Computed values

crystal & space group & system & theory & remark & result \\
\hline
bare bixbyite Y2O3(111) & - & ligand transfer O* + PCl3 → O-PCl2* + Cl*, which hands Cl to a top Y atom (originally bonded to 5 O), 1.94 nm² cell & ωB97M-V//r²SCAN+rVV10 & not checked against measurements; the ligand ends on another atom & reaction energy (from the separated reactants to the product) -3.78 eV; reaction energy (from the separated reactants to the product, at the best site found) -4.26 eV \\
clean (110) surface of tungsten & - & Ti atom (in ClTi; bonded to Cl, and to 4 W of the surface) of the adsorbed product of the step TiCl2* → TiCl* + Cl* (earlier: TiCl4 dissociates at its bond to Cl, then the fragment gives Cl to the face), coverage 0.88 per nm² & PBEsol ΔSCF on r²SCAN+rVV10 geometries & not checked against measurements; the product may have lower forms; less sure for a transition metal in a compound & core-level Ti 2p3/2 binding-energy shift (relative to Ti bonded to 4 Cl in gaseous TiCl4, after adding the adsorbate-free surface's work function) -5.77 eV \\
substitutionally doped 2H-MoTe$_2$ (P63/mmc, S on Te, site fraction 6.25%, N_S = 1.6×10²¹ cm⁻³) & - & bulk layered crystal, periodic array of neutral dopants, at the undoped r2SCAN+rVV10 lattice, no spin-orbit coupling & TASK on r²SCAN+rVV10 geometries & not checked against measurements & band velocity relative to the undoped band's (corrected for the array's band folding, conduction band, at the level that one electron per dopant would reach) 0.93; spectral weight kept by the unfolded band (conduction band, at the level that one electron per dopant would reach) 76 %; share of the band on S (conduction band, at the level that one electron per dopant would reach) 0.7 %; share of the band on the replaced atom before doping (conduction band, at the level that one electron per dopant would reach) 1.0 % \\
HfZrO$_4$ & P2$_1$, no. 4 & Li$_\text{i}$, an ordered alloy & r2SCAN meta-GGA & - & Bader charge of the Li atom (defect charge +1) 0.86 e \\
ZrO$_2$($\bar{1}$11) (monoclinic, clean surface) & - & surface Zr atom (bonded to 6 O, and to I of the adsorbate; 1.4 Å below the adsorbate-free surface's top heavy atom; one of 4 alike) beside intact adsorbed HfI4, coverage 0.75 per nm² & r²SCAN ΔSCF on r²SCAN+rVV10 geometries & its lab check passed, but had no case like this; less sure for a transition metal in a compound & core-level Zr 3d5/2 binding-energy shift (relative to the substrate's own line) -0.21 eV; initial-state part of the Zr 3d5/2 shift (relative to the substrate's own line) -0.10 eV; final-state (screening) part of the Zr 3d5/2 shift (relative to the substrate's own line) -0.11 eV \\
Re(0001) with a terrace O density of 3.8 per nm² & - & etch step *ReO2 + *O → ReO3(g) (the Re is an adatom, and takes O from the terrace), 1.05 nm² cell & transition-state theory on r²SCAN+rVV10 & not checked against measurements; a higher saddle may lie on the way; the products lie above the transition state & log10 of the rate constant of crossing the barrier in s⁻¹ (25 °C) -5.0; log10 of the rate constant of crossing the barrier in s⁻¹ (250 °C) 2.8; log10 of the rate constant of crossing the barrier in s⁻¹ (600 °C) 6.9 \\
amorphous In-Ga-Zn oxide (In:Ga:Zn = 1:4:1) & - & O atom (bonded to 3 Ga at 1.88 to 1.94 Å), defect-free, quenched sample 6 & r2SCAN meta-GGA & such values missed their lab check; a learned potential made the glass & quadrupole coupling C_Q of ¹⁷O 4.70 MHz; field-gradient asymmetry η 0.23 \\
regular Si atom (as a self-trapping site) near the interface of SiO2 on Si(001) (model 4) & - & 2.9 Å into the amorphous SiO2 from interface 1, at a site bonded to 4 O & TASK & one site in one model; shallow levels aren't counted & stable charge across the gap of Si 0.00 e \\